Calculated properties

monoclinic K₃GdF₆ in #14 | GGA-PBE (remark: without LO-TO splitting) | highest-frequency Γ mode without LO–TO splitting: 437 1/cm